DFT results

At the HSE06 level, Sc3AlN [Cmmm] shows a heat of formation of -1.10 eV/atom.